Calculated properties

We ran PBEsol on monoclinic AuPd [No. 8] and found that its density is 15.99 g/cm^3, its average nearest-neighbor distance is 2.789 Å, its lattice parameter a is 19.13 Å, its cell length b is 2.807 Å, its lattice constant c is 4.844 Å and its angle β between the conventional lattice vectors a and c is 104.3 deg.
When triclinic Ga$_2$ZnSTe$_2$Se [No. 1] (+1.6% biaxial strain in (100), no Poisson relaxation) is calculated with r2SCAN+rVV10, the calculated minimum direct band gap is 1.315 eV.